hexagonal Ga2PtZr6 in No. 189 was studied in SevenNet-0 (machine-learned potential) (remark: without LO-TO splitting), where its highest optical phonon frequency at Γ equals 188 cm-1.
monoclinic BaGa4SrTe8 in No. 5 was studied in PET-OMat-S (machine-learned potential) (remark: without LO-TO splitting), where its highest optical phonon frequency at Γ equals 221 cm-1.
Within DFT-PBEsol, hexagonal HfN2Ti in No. 187 (remark: without LO-TO splitting) is found to have a highest optical phonon frequency at Γ of 687 cm-1.
Within SCC-DFTB+LJ (tight binding), a sheet of C (carbon) (biaxial strain ε_∥ = +2.4%) (remark: without LO-TO splitting) is found to have a highest optical phonon frequency at Γ of 1590 cm-1.